formula, symmetry, functional, vibrational free energy at 50 K [meV atom⁻¹], vibrational free energy at 100 K [meV atom⁻¹], vibrational free energy at 200 K [meV atom⁻¹], vibrational free energy at 298 K [meV atom⁻¹], vibrational free energy at 600 K [meV atom⁻¹], vibrational free energy at 1000 K [meV atom⁻¹]
Nb3HfO6, "R-3, no. 148", DFT (r2SCAN), 67, 66, 58, 43, -39, -203
NiBF5, "C2/c, no. 15", r2SCAN+U, 76, 74, 63, 45, -46, -218
ordered Mg0.75Cd0.25Te, "P-43m, no. 215", r2SCAN+rVV10, 26, 19, -7, -43, -198, -464
GaCuI4, "I-4, no. 82", r2SCAN+rVV10, 17, 8, -25, -70, -250, -549
Sn2Se3S, Pm, r2SCAN+rVV10, 28, 23, 2, -30, -173, -421
Ti2NiS4, "C2/m, no. 12", DFT (r2SCAN), 43, 41, 29, 7, -101, -303
FeMo2O10, "P-1, no. 2", r2SCAN+rVV10, 71, 69, 58, 39, -53, -230
CdNdCsTe3, "Cmcm, no. 63", r2SCAN+rVV10, 14, 5, -29, -75, -260, -566